DFT results

At the r²SCAN level, C on O's site with added H near the interface of amorphous SiO2 on β-Ga2O3(-201) (3.2 Å into the β-Ga2O3 from interface 1) (remark: one site in one model; a metastable level in HSE06; includes a wider rearrangement of the stack; the same calculation in HSE06 missed its lab check) shows an ε(+4/+3) above the β-Ga2O3 valence band maximum of 0.48 eV and an ε(+3/+2) above the β-Ga2O3 valence band maximum of 2.55 eV. At the TASK level, an O vacancy with added H near the interface of amorphous Al2O3 on β-Ga2O3(-201) (3.3 Å into the β-Ga2O3 from interface 1) (remark: one site in one model; the passivant doesn't stay bonded at the defect; the same calculation in HSE06 missed its lab check) shows an ε(+3/+1) above the β-Ga2O3 valence band maximum of 1.26 eV.